Simulation summary

| Compound | System | Functional | Remark | Result |
|---|---|---|---|---|
| pristine W(110) | reaction OctPO3H2 → C8H18O3P* + H* (by C-H scission; OctPO3H2 = octylphosphonic acid), 1.48 nm² periodic slab model | r²SCAN+rVV10 | this method missed its lab check on barriers; crowded by its periodic images | activation energy E_a referenced to the adsorbed state 0.81 eV; apparent barrier (transition state vs. separated reactants) -1.67 eV |
| otherwise clean germanium(001)-2×1, strained by −1.5% in-plane | reaction PH2* → PH* + H* (decomposition of an adsorbed fragment; the group's H moves to a surface Ge atom that is two bonds from its site, and its P atom bonds to a surface Ge atom that is two bonds from its site) at the two atoms of one dimer (Ge-PH2 and Ge-H), 2.48 nm² simulation cell | rev-vdW-DF2//r²SCAN+rVV10 | r2SCAN+rVV10 missed its lab check on barriers; a state with two lone dangling bonds may have a lower, spin-polarized form; its electronic state is in doubt; the path was followed in a higher electronic state | E_a 1.30 eV; E_a,rev 0.60 eV |
| methylated amorphous SiO2 (a model of SiOCH), with 2.8 Si-CH3 and 1.4 OH per nm² | reaction C3H9Si* + NH3 → C3H11NSi + H* at a full inhibitor layer of (dimethylamino)trimethylsilane (bound by SiMe3(NMe2) + H* → SiC3H9* + C2H7N; 0.7 per nm²), 1.45 nm² cell | r²SCAN+rVV10 | this method missed its lab check on layers' densities and losses; one patch of a glass that a learned potential made; the slab may have a lower form | activation energy E_a referenced to the adsorbed state 1.39 eV; apparent barrier (transition state vs. separated reactants) 1.03 eV; reaction energy to the adsorbed products, relative to the separated reactants 0.14 eV; ΔE, separated reactants → separated products 1.00 eV; E_des of the gaseous product 0.86 eV |
| pristine Co(0001) | reaction Ru(tmm)(CO)3 → C7H5O3Ru* + H* (by C-H scission; Ru(tmm)(CO)3 = tricarbonyl(trimethylenemethane)ruthenium), 0.84 nm² periodic slab model | RPBE//r²SCAN+rVV10 | r2SCAN+rVV10 missed its lab check on barriers; the adsorbed molecule has a nearly broken bond | activation energy E_a referenced to the adsorbed state 0.74 eV |